Computed values

monoclinic ZrO2 (space group P21/c, no. 14), O_{i} center, charge -1, spin 1/2, about C1 symmetry | PBEsol on HSE06 geometries (remark: this charge is never the stable one) | total spin population on the O atoms 1.03 electrons | total spin population on the Zr atoms -0.03 electrons
alpha-quartz SiO2 (space group P3221, no. 154), vanadium at the Si position, charge 0, spin 1/2, about C2 symmetry | PBEsol on HSE06 geometries | total spin population on the O atoms 0.10 electrons | total spin population on the Si atoms 0.02 electrons | total spin population on the V atoms 0.88 electrons
ZnO, O_{i} center, charge +1, spin 1/2, about C1 symmetry | r²SCAN on HSE06 geometries | total spin population on the O atoms 0.93 electrons | total spin population on the Zn atoms 0.07 electrons
rutile SnO2 (space group P42/mnm, no. 136), V_{Sn} center, charge -2, spin 1, about Ci symmetry | HSE (remark: this charge is never the stable one) | total spin population on the O atoms 2.03 electrons | total spin population on the Sn atoms -0.03 electrons
Si, (Zn_{Si} + O_{i}) complex, charge -1, spin 1/2, about Cs symmetry | PBEsol on HSE06 geometries | total spin population on the O atoms 0.03 electrons | total spin population on the Si atoms 0.85 electrons | total spin population on the Zn atoms 0.11 electrons